Simulation summary

GaInSc2N4 (P2/m) by HSE06 -> calculated band gap Eg 2.8 eV
ordered Hf0.75Ti0.25N (I4/mmm) by HSE06 -> calculated band gap Eg 0.0 eV